First-principles data

At the harmonic transition-state theory on optB88-vdW//rev-vdW-DF2 level, NH2NH* → NH2* + NH* on Ni(111) (remark: the same calculation in rev-vdW-DF2 missed its lab check on barriers) shows a log10 of the forward rate constant in s⁻¹ (200 °C) of 7.9, a log10 of the forward rate constant in s⁻¹ (300 °C) of 8.9, a log10 of the forward rate constant in s⁻¹ (400 °C) of 9.6 and a log10 of the backward rate constant in s⁻¹ (300 °C, per site at unit coverages) of -3.6.
At the LAK on r2SCAN geometries level, the O atom (of those within 4 Å) whose 1s level changes most at an O vacancy holding one H (charge +1) in amorphous In-Ga-Zn-O (In:Ga:Zn = 1:2:1) (remark: such values missed their lab check; a learned potential made the glass; some sites include a lasting rearrangement of the glass) shows a size of the quadrupole coupling C_Q of ¹⁷O (mean over the 3 sites where it's bonded to 1 In, 1 Ga and 1 Zn) of 5.47 MHz.
At the PBEsol on r2SCAN geometries level, one impact of a neutral 25 eV H atom on clean Si(100)-p(2×2) with buckled dimers (incident along the normal, on a line that passes 1.79 Å from Si at the top and 0.84 Å from Si 1.4 Å below the top, slab at 0 K, at the moment of the greatest force on the projectile) (remark: not checked against measurements; the pseudopotentials make the closest collision's repulsion too low; one trajectory, not a mean) shows a potential energy (relative to the slab at rest and the projectile far away) of 20.35 eV.
According to RPBE//rev-vdW-DF2, the bond-breaking step CH3OH* → CH2OH* + H* on chlorine-precovered iridium (111), 7.8 Cl nm⁻² (1.03 nm² cell) (remark: the layer rearranges into a higher form than its reference, and a lower one may exist; the barrier may be too high, as the path starts above the reactants' lowest state; the search may have missed a lower arrangement of the layer) has a reverse activation barrier from the separately adsorbed products of 0.34 eV.
At the HSE06 level, the S_{O}–Ti_{Hf} center in monoclinic HfO2 (in its lowest form at each charge) (remark: the supercell may bias an open shell's anisotropy; not checked against measurements) shows a lowest principal value of the elastic dipole (positive if it expands the crystal) (charge -2, Fermi level at the valence band top) of -3.1 eV, a middle principal value of the elastic dipole (positive if it expands the crystal) (charge -2, Fermi level at the valence band top) of 11.3 eV and a highest principal value of the elastic dipole (positive if it expands the crystal) (charge -2, Fermi level at the valence band top) of 21.4 eV.
According to r2SCAN+rVV10, Nb_{Ge} in orthorhombic GeSe (remark: the spin is unsure) has a local moment on the Nb atom (charge +1, in its PAW sphere) of 1.35 μB, a local moment on the Nb atom (charge 0, in its PAW sphere) of 1.75 μB, a local moment on the Nb atom (charge -1, in its PAW sphere) of 1.32 μB and a local moment on the Nb atom (charge -2, in its PAW sphere) of 0.66 μB.
At the r²SCAN level, cleavage along the (11-20) plane of TaN (space group P-62m, #189) (ε-phase structure, cut between atomic planes 1.58 Å apart, with N outermost on one side and Ta on the other) (remark: r2SCAN probably overstates the clean faces' magnetism) shows a traction (at a rigid opening of 0.15 Å) of 33.3 GPa, a traction (at a rigid opening of 0.3 Å) of 50.0 GPa, a traction (at a rigid opening of 0.45 Å) of 55.9 GPa, a traction (at a rigid opening of 0.5 Å) of 56.2 GPa, a traction (at a rigid opening of 0.6 Å) of 55.1 GPa and a traction (at a rigid opening of 0.8 Å) of 48.1 GPa.
According to r2SCAN+rVV10, the band of the O-H stretch of weakly hydrogen-bonded OH bonded to Si (one mode per cell) at the reacting site after the step O-H* + SiMe3(NC4H8) → O-SiMe2(NC4H8)* + CH4 on low-cristobalite SiO2(101) (single-silanol coverage: 4.9 nm⁻²) (1.6 nm² cell) (remark: such values missed their lab check in r2SCAN+rVV10; the product may have lower forms) has a harmonic wavenumber of 3709 cm-1 and a harmonic wavenumber with D in place of H of 2702 cm-1.
At the HSE06 level, O interstitial near the Si(001) interface with HfO2 (0.6 Å into the Si from interface 2, the lower (001) face of Si against HfO2, bonded to 2 Si at charge 0, bonded to 1 Hf + 1 Si at charge -2) (remark: one site in one model; its rebonding leaves an atom further out short of a bond; its depth differs with its charge) shows a net spin moment (charge state -2) of 0.00 μB, a length of the O atom's shortest bond, to Si (charge state -2) of 1.638 Å and an intrinsic atomic orbital (IAO) charge of the O atom (charge state -2) of -0.86 e.
According to r²SCAN, Hg on Ti's site in tetragonal SrTiO3 (space group I4/mcm) (net spin 1 μB at charge +1 and 0 μB at charge 0, in a metastable form at charge +1) (remark: one charge is never the lowest (negative U); depends on the cell's size; may include a distortion of the host itself; such values missed their lab check) has a relaxation energy (charge +1, from the geometry of charge 0) of 0.83 eV, a Huang Rhys factor (charge +1, from the geometry of charge 0) of 44, an effective phonon energy (charge +1, along the +1/0 configuration coordinate) of 13 meV, a relaxation energy (charge 0, from the geometry of charge +1) of 0.95 eV, a Huang Rhys factor (charge 0, from the geometry of charge +1) of 45 and an effective phonon energy (charge 0, along the +1/0 configuration coordinate) of 16 meV.
According to r²SCAN, an In atom (bonded to 5 O; 3.93 Å from the defect) at interstitial H (charge -1; as a hydroxyl; nearest metals Zn at 2.5 Å, Zn at 2.6 Å, Zn at 2.6 Å, In at 2.7 Å and In at 2.8 Å) in amorphous In-Zn oxide (In:Zn = 2:1) (remark: such values missed their lab check, which had only other elements; a learned potential made the glass; it may ionize in a larger cell; metals trap two of the electrons, and in HSE06 such forms are almost never as stable as charge +1) has a quadrupole coupling C_Q of ¹¹⁵In of -198 MHz and a field-gradient asymmetry η of 0.12.
At the r²SCAN level, the Ru(0001)/Ti(0001) coincidence interface with a solute F atom (one solute atom per 1.01 nm², matched at 16:13 surface cells, rotated by 13.9°, Ti strained by 2.2% and 2.2%) (remark: not checked against measurements; an idealized interface, with no sites tried inside the Ti; a lower structure may exist; a lower, rearranged form isn't counted; the conductor would break within itself first) shows a free-surface segregation energy from a substitutional site in bulk Ru (negative if bound) (solute on the Ti fracture surface) of -7.55 eV.
According to LAK on r2SCAN geometries, a Ga atom (bonded to 4 O; 3.15 Å from the defect) at interstitial H (charge -1; as H on metal; nearest metals Ga at 1.5 Å, Zn at 2.1 Å, Ga at 2.7 Å, Zn at 2.9 Å and Ga at 3.1 Å) in amorphous Ga-Zn oxide (Ga:Zn = 1:1) (remark: such values missed their lab check; a learned potential made the glass; usually not the lowest form at this charge) has a quadrupole coupling C_Q of ⁷¹Ga of -11.0 MHz.
At the DD-r2SCAN level, Bi on La's site in hexagonal La2O3 (space group P-3m1) (net spin 1 μB at charge +1 and 0 μB at charge 0) (remark: one charge is never the lowest (negative U); the host also self-traps holes; such barriers missed their lab check, and real ones can be far lower) shows a Marcus capture barrier (hole capture at charge 0) of 0.04 eV.
At the PBEsol on rescaled r2SCAN geometries level, an additional He atom in a-TaN (in one cell, at the most stable site, with nearby atoms N 2.16, N 2.30, N 2.33, N 2.41, Ta 2.49, Ta 2.65, Ta 2.97, Ta 3.01, Ta 3.06, Ta 3.09 Å away, without zero-point energy) (remark: not checked against measurements; a learned potential made the glass) shows a solution energy at the most stable site (per atom, from He gas) of 0.87 eV.
According to LAK with a full core hole on r2SCAN geometries, a random O atom in amorphous In-Ga-Zn-O (In:Ga:Zn = 1:1:2) (defect-free) (remark: such values missed their lab check; a learned potential made the glass) has a scatter (1σ) of the centroid of the O K-edge absorption (over 64 sites) of 0.23 eV, a centroid of the O K-edge absorption (over 528 to 548 eV, with 1 eV broadening, calibrated to ZnO's measured peak, mean over the 5 sites where it's bonded to 2 Ga and 1 Zn) of 538.67 eV, a centroid of the O K-edge absorption (over 528 to 548 eV, with 1 eV broadening, calibrated to ZnO's measured peak, mean over the 3 sites where it's bonded to 1 Ga and 3 Zn) of 538.76 eV, a centroid of the O K-edge absorption (over 528 to 548 eV, with 1 eV broadening, calibrated to ZnO's measured peak, mean over the 5 sites where it's bonded to 2 In, 1 Ga and 1 Zn) of 538.54 eV and a centroid of the O K-edge absorption (over 528 to 548 eV, with 1 eV broadening, calibrated to ZnO's measured peak, mean over the 6 sites where it's bonded to 2 In and 2 Zn) of 538.47 eV.
According to HSE06 on r2SCAN geometries, an O atom (bonded to 3 Ga; 3.72 Å from the defect) at an O vacancy holding one H (charge +1; as H on metal; the missing O was bonded to 2 Ga and 2 Zn; nearest metals Ga at 1.7 Å, Ga at 2.2 Å, Zn at 2.5 Å, Zn at 2.5 Å and Zn at 2.9 Å) in amorphous gallium zinc oxide with an atomic Ga:Zn ratio of 2:1 (remark: such values missed their lab check; a learned potential made the glass) has a quadrupole coupling C_Q of ¹⁷O of 5.69 MHz.
According to CCSD(T)//ωB97X-D3(BJ), the gas-phase dissociative electron attachment e⁻ + CoBr(CO)3 → CoBr(CO)2⁻ + CO (remark: not checked against measurements; some of this molecule's thresholds have a large triples correction; a ground state's spin is unsure) has a thermochemical threshold energy at 0 K of -1.01 eV.
According to LDA on r2SCAN+rVV10 geometries, a polar Pca2_1 Hf0.5Zr0.5O2(001) slab between two RuAl(110) electrodes held at the same potential (8 cation planes thick, ordered alloy, CsCl-type RuAl strained to fit the film, abrupt single-domain model, polarization counted from cubic fluorite, with 1/2 N added for each outermost cation at its top interface, polarized toward the top interface) (remark: the same calculation in HSE06 missed its lab check) has an electron barrier (interface that the polarization points away from) of 1.31 eV, an electron barrier (interface that the polarization points toward) of 1.14 eV, a hole barrier (interface that the polarization points away from) of 2.69 eV and a hole barrier (interface that the polarization points toward) of 2.86 eV.
According to DD-r2SCAN, C_{O} in rutile SnO2 (net spin 1 μB at charge +3 and 0 μB at charge +2) (remark: it has rearranged away from the named sites; the same atoms are lower as another defect) has a mass-weighted displacement ΔQ between the charge states (+3/+2) of 10.51 amu^½ Å and a largest displacement of an atom between the charge states (+3/+2) of 0.76 Å.
According to HSE06, an O atom (bonded to 2 Si at 1.63 Å with an angle of 129°; 2.8 Å from the defect's centre; 2.1 Å into the amorphous SiO2 from the interface) at an O dangling bond (backed by one Si) with added OH (charge 0; 3.0 Å into the amorphous SiO2 from the interface) in a stack of SiO2 on Si(001) (remark: one small model of the interface) has an intrinsic-atomic-orbital (IAO) charge of O (ground state) of -0.91 e.
At the HSE06 on r2SCAN geometries level, an O atom (bonded to 1 Ga and 2 Zn; 3.61 Å from the defect) at interstitial H (charge +1; as a hydroxyl; nearest metals Ga at 2.4 Å, Ga at 2.5 Å, Ga at 2.9 Å, Ga at 3.0 Å and Ga at 3.0 Å) in amorphous gallium zinc oxide with an atomic Ga:Zn ratio of 5:1 (remark: such values missed their lab check; a learned potential made the glass) shows a quadrupole coupling C_Q of ¹⁷O of 5.34 MHz.
According to ωB97X-D3(BJ), the gas-phase protolysis YCp3 + HCOOH → Y(HCOO)Cp2 + CpH has a Y-C distance (reacting bond in the first reactant) of 2.64 Å, a Y-C Mayer bond order (reacting bond in the first reactant) of 1.49, a Hirshfeld charge on the Y in the first reactant of 0.56 e, a H-O distance (reacting bond in the second reactant) of 0.97 Å and a H-O Mayer bond order (reacting bond in the second reactant) of 0.95.
At the LAK on r2SCAN geometries level, a Ga atom (bonded to 5 O at 1.87 to 2.01 Å) in amorphous In-Ga-Zn-O (In:Ga:Zn = 1:4:1) (defect-free, quenched sample 7) (remark: such values missed their lab check; a learned potential made the glass) shows a quadrupole coupling C_Q of ⁷¹Ga of 15.0 MHz.